Simulation summary

According to r²SCAN+rVV10, Ba8RhAg2 (C2/m, no. 12) has a formation energy from the elements of -0.14 eV atom⁻¹. According to r²SCAN+rVV10, Cs2Yb2BiP (P4mm) has a formation energy from the elements of -0.90 eV atom⁻¹.